First-principles data

When the reaction H2(g) + Cl* → H* + HCl(g) (exchange with a surface group; the two bonds swap partners) at a surface Si atom on Cl-terminated Si(001)-(2×1) with one subsurface Ge atom directly below the reaction site (2.36 nm² supercell) is calculated with r²SCAN+rVV10 (remark: not checked against measurements), the transition-state energy relative to the adsorbed state is 2.01 eV, the energy of the transition state above the separated reactants is 1.98 eV and the Ea,rev (from adsorbed products) is 1.34 eV.
We ran rev-vdW-DF2//r²SCAN+rVV10 on the etch step (*Si)2(*SiF)SiF + F2(g) → (*Si)(*SiF)SiF2 + *SiF (F2 breaking the Si-Si back bond) on silicon (100)-(2×1) with a single fluorine on each dimer atom (1.18 nm² supercell) (remark: not checked against measurements) and found that its reaction energy referenced to the separated reactants is -6.79 eV.